Compound & Space group & System & Method & Remark & Computed band-gap energy [eV] & measured \\
\hline
Mn2HfO7 & Pa-3 & - & HSE06 & - & 2.6 & - \\
BeSnP2 & Pna21 & - & r²SCAN+rVV10 & - & 1.1 & - \\
Ag2ZnGeS4 & Pc & - & HSE06 with spin-orbit coupling & - & 2.3 & Ag2ZnGeS4 (tetragonal, I-42m): band gap 2.5 eV \\
LiGaO2 & I41/amd & - & DD-RSH-CAM with spin-orbit coupling & - & 6.8 & LiGaO2 (Pna21): band gap 5.2 eV \\
Pb3Bi2S6 & R-3m & - & HSE06 with spin-orbit coupling & - & 0.6 & - \\
CsRbPbS3 & P-1 & start: r²SCAN & GW (G0W0@r²SCAN) & - & 3.2 & - \\
Sr4PtBO3N & P4/nmm & - & LDA & - & 0.0 & - \\
NaCoTiO4 & P21/m & - & HSE06 & - & 4.0 & - \\
Ag4Ti3S8 & P3m1 & - & HSE06 & - & 0.1 & - \\
Li2ZnGaAlS5 & C2 & - & HSE06 & - & 4.2 & - \\
MgSc6C2O6 & Cmcm & - & HSE06 & - & 0.8 & - \\
ScBS3 & R-3 & - & HSE06 & - & 2.3 & - \\
SnGe2Si2 & I-4 & - & HSE06 & - & 1.1 & - \\
chalcopyrite MgSnAs2 & I-42d & - & HSE06+D3 & - & 1.5 & - \\
Pr2Ti3O9 & C2 & - & r²SCAN & 4f levels left out & 2.5 & - \\
Na2Li2Sr2CaSi2N6 & Cm & - & HSE06 & - & 3.2 & - \\